[r2SCAN+rVV10] SBr4Cl2 (space group #1): volume per atom = 30.0 Å^3/atom
[DFT (r2SCAN)] CuAg3F6 (space group #164): net magnetization = 0.00 μ_B/atom
[DFT (r2SCAN)] TiLuO3 (space group #161): maximum atomic magnetic moment μ_max = 0.62 μ_B, net magnetization = 0.00 T, energy by which FM order is favored over the best competing order = -4 meV per magnetic atom
[DFT (r2SCAN)] GaCo7 (space group #225): volume per atom = 11.2 Å^3/atom